Simulation summary

Zr₂N (P4₂/mnm), (201) surface / PBEsol / surface energy γ: 2.43 J/m^2
BaSbTe₃ (P2₁/c), (100) surface / r2SCAN / surface energy γ: 0.09 J/m^2
Pb₂BiIn₃S₈ (C2/m), (110) surface / r2SCAN / surface energy γ: 0.31 J/m^2
ScHf₄Tc₃O (P4/mmm), (001) surface / r2SCAN / surface energy γ: 1.34 J/m^2
Co₃NiSi₄ (R3), (101̄1) surface, spin-unpolarized / r2SCAN / surface energy γ: 1.70 J/m^2
AgAuSb₂Te₂ (Cc), (111) surface / r²SCAN+rVV10 / surface energy γ: 0.47 J/m^2
PdAgAu₂ (P4/mmm), (212) surface / r2SCAN / surface energy γ: 1.19 J/m^2
Zr6Ti2Re (C2/m), (010) surface / r2SCAN / surface energy γ: 1.77 J/m^2